Simulation summary

| Compound | Symmetry | Case | Theory | Remark | Result |
|---|---|---|---|---|---|
| Mo4Se3 | R-3m | - | LDA | - | N(E) within ~0.2 eV of EF 0.597 states/eV per atom |
| CN2Nb2Ta | Imm2 | - | PET-OMat-S (machine-learned potential) | - | V/N 11 Å³ per atom |
| Ge2SiSn | I-42d | -1% uniaxial strain along [001] | GFN1-xTB (tight binding) | - | V/N 25 Å³ per atom |
| high tridymite (O2Si) | - | -1.6% biaxial strain in the (10-10) plane | PBE | doubtful | hole effective mass mh* harmonically averaged over directions 1.534 m₀ |
| Ge3Si3N8 | C2 | +1.6% biaxial strain in the (001) plane | SevenNet-0 (machine-learned potential) | - | V/N 11 Å³ per atom |
| CoFeMn2 | Pmm2 | - | PET-OMat-S (machine-learned potential) | - | V/N 10 Å³ per atom |
| HfPtSe4 | P21/m | - | rev-vdW-DF2 | doubtful | conduction-band effective mass 0.78 m₀ |
| AgCuO | Cmcm | - | PBEsol | - | density ρ 7.862 g cm⁻³; ⟨dNN⟩ 2.009 Å; lattice parameter along the a axis 4.647 Å; cell parameter along the b axis 5.877 Å; ⟨d⟩ from the Ag site to its 4 NNs 2.489 Å |